Computed values

[r2SCAN meta-GGA] CeUSb2 [#227]: saturation magnetisation μ_0M_s = 0.34 T, magnitude of the spin polarization at the Fermi level = 51 %, energy advantage of parallel spin alignment over the best alternative arrangement = 18 meV per magnetic atom
[r2SCAN-L] Mg4Ta6Mo6Zn2C9 [#12]: saturation magnetisation μ_0M_s = 0.00 T, magnitude of the spin polarization at the Fermi level = 0.00 %
[r2SCAN+U] Y18MnMo5O36 [#147] (remark: the magnetic order is undecided): saturation magnetisation μ_0M_s = 0.04 T, energy advantage of parallel spin alignment over the best alternative arrangement = 0.0 meV per magnetic atom
[r2SCAN+U] angelellite (Fe4O3(AsO4)2): saturation magnetisation μ_0M_s = 0.00 T, energy advantage of parallel spin alignment over the best alternative arrangement = -143 meV per magnetic atom